Calculated properties

According to r²SCAN, MgGa2SnN4 [I-4] has a G of 85 GPa and a Young modulus of 218 GPa.
At the r²SCAN level, AgAl7W12O48 [P1] shows a G of 36 GPa and a Young modulus of 79 GPa.
At the r2SCAN+U level, Ca15Cu16ZnO32 [C2/m] shows a G of 61 GPa and a Young modulus of 158 GPa.
At the r2SCAN+rVV10 level, MgHg3Te4 [I-42m] shows a G of 13 GPa and a Young modulus of 36 GPa.
According to r²SCAN, Zr4ZnSi [P4/mcc] has a G of 50 GPa and a Young modulus of 131 GPa.
According to r²SCAN, Fe4Pt [I4/m] has a G of 85 GPa and a Young modulus of 224 GPa.
At the r²SCAN level, YPd3Ga2 [P6_3/mmc] shows a G of 48 GPa and a Young modulus of 129 GPa.
At the r2SCAN+rVV10 level, B2 ScRh [Pm-3m] shows a G of 65 GPa and a Young modulus of 170 GPa.
At the r²SCAN level, SrMg2Ga2N4 [Cm] shows a G of 74 GPa and a Young modulus of 187 GPa.
According to r²SCAN, Pr2ZnBi4 [P-4m2] has a G of 29 GPa and a Young modulus of 75 GPa.
At the r²SCAN level, Ca7SnN6 [Ibam] shows a G of 48 GPa and a Young modulus of 121 GPa.
At the r²SCAN level, TcCo5Ga2 [I4/mmm] shows a G of 73 GPa and a Young modulus of 195 GPa.
According to r²SCAN, La2MgAl7 [P-4m2] has a G of 33 GPa and a Young modulus of 86 GPa.
According to r²SCAN, HoNiGe2 [Cmcm] has a G of 44 GPa and a Young modulus of 117 GPa.
According to r²SCAN, Mg4MnPd15 [P4/mmm] has a G of 45 GPa and a Young modulus of 123 GPa.
According to r2SCAN+rVV10, LiGe [I4_1/a] has a G of 28 GPa and a Young modulus of 70 GPa.
According to r2SCAN+rVV10, Pb4P3 [R-3m] has a G of 27 GPa and a Young modulus of 67 GPa.
According to r2SCAN+rVV10, NiIn8As7S32 [C2] has a G of 11 GPa and a Young modulus of 29 GPa.
According to r2SCAN+rVV10, Ca3EuO4 [P4/mmm] has a G of 79 GPa and a Young modulus of 193 GPa.
According to r²SCAN, Hf3SiC2 [P63/mmc] has a G of 136 GPa and a Young modulus of 329 GPa.
At the r²SCAN level, Y7Al2Te2 [Imm2] shows a G of 31 GPa and a Young modulus of 80 GPa.
According to r²SCAN, La2Pd4Al3 [Cmce] has a G of 31 GPa and a Young modulus of 84 GPa.
At the r2SCAN+rVV10 level, Pb2UTeO8 [P2_1/c] shows a G of 46 GPa and a Young modulus of 118 GPa.
According to r2SCAN+rVV10, PrCuGe2 [Cmcm] has a G of 49 GPa and a Young modulus of 126 GPa.
According to r²SCAN, PrMnCoGe2 [I-4m2] has a G of 70 GPa and a Young modulus of 168 GPa.
At the r2SCAN+rVV10 level, K2Pt2Sn [C2/c] shows a G of 20 GPa and a Young modulus of 53 GPa.
At the r2SCAN+rVV10 level, CdIn2SiAs4 [I-42m] shows a G of 31 GPa and a Young modulus of 80 GPa.
According to r²SCAN, GeSeS [P2_1/c] has a G of 7 GPa and a Young modulus of 16 GPa.
According to GGA-PBEsol, D019 Ni3In has a G of 63 GPa and a Young modulus of 169 GPa.
At the GGA-PBEsol level, Li6Ag2Sn [R-3m] shows a G of 20 GPa and a Young modulus of 51 GPa.
At the r²SCAN level, Mg3In2S6 [C2] shows a G of 42 GPa and a Young modulus of 102 GPa.
According to r²SCAN, Sr4Ge3O10 [I4/mmm] has a G of 104 GPa and a Young modulus of 258 GPa.